## HfPd4Al5 [P4/mmm]
r²SCAN results
calculated fundamental gap including spin–orbit effects: 0.00 eV

## Hf5Sn3O [P63/mcm]
r²SCAN results
plasma frequency: 3.05 eV
root-mean-square Fermi velocity: 3.86 ×10⁵ m/s
bulk resistivity × electron mean free path: 23.0 ×10⁻¹⁶ Ω m²
minimum plasma frequency: 2.35 eV
largest principal value of ω_p: 4.12 eV
resistivity × MFP along the best axis: 14.5 ×10⁻¹⁶ Ω m²

## Zr6CO2N3 [C2/m]
r²SCAN results
E_f: -2.06 eV atom⁻¹

## C6H4AgNO2 [P21/c]
r2SCAN+rVV10 results
electron effective mass m*: 2.70 m0

## huangite (CaAl6(SO4)4(OH)12)
r2SCAN+rVV10 results
per-atom electron population of the occupied O(2p) states: 5.0
VBM-referenced center of mass of the occupied O 2p partial DOS: -3.12 eV

## B2 TiOs [Pm-3m]
r²SCAN results
DOS at E_F with SOC: 0.16 per eV per atom
cohesive energy per atom with spin-orbit coupling (SOC): 7.02 eV atom⁻¹

## HfAuAl [P-62m]
r²SCAN results
density of states at the Fermi energy: 0.27 per eV per atom

## Mg2Ir4In2B [I4/mmm]
r²SCAN results
interband ε_2 at 0.5 eV: 28
interband ε_2 at 0.75 eV: 14
interband ε_2 at 1 eV: 11
interband ε_2 at 1.25 eV: 14
interband ε_2 at 1.5 eV: 16
interband ε_2 at 2 eV: 16

## BaLaAg10 [Pmmm]
r²SCAN results
reflectance at 450 nm: 57 %
reflectance at 550 nm: 68 %
reflectance at 633 nm: 71 %
reflectance at 650 nm: 71 %

## Sc4Ni3Pt2 [C2/m]
r²SCAN results
E_f: -0.78 eV atom⁻¹

## FeNi2Pt [I-4m2]
r²SCAN results
minimum iron–nickel bond distance d_min: 2.58 Å
minimum iron–platinum bond distance d_min: 2.58 Å
smallest nickel–nickel separation d_min: 2.58 Å

## Ca2AgAu7 [P-4m2]
r²SCAN results
unscreened intraband plasma energy: 4.87 eV
smallest eigenvalue of the unscreened plasma frequency tensor: 4.19 eV
lowest plasmon frequency: 9.63 eV
plasmonic FOM (−Re ε/Im ε) at 633 nm: 0.57
α_s (opaque sample): 38 %
luminous transmittance T_lum for a 10 nm thin film: 41 %